Computed values

Calculations on tetragonal Cr-Ir-Rh compound Cr₄Ir₃Rh (I4/mmm, No. 139) with r²SCAN (remark: doubtful: the cell and its end members may not have kept one structure) yield an energy of mixing from CrRh and CrIr in the P4/mmm structure of -4.441 meV/atom.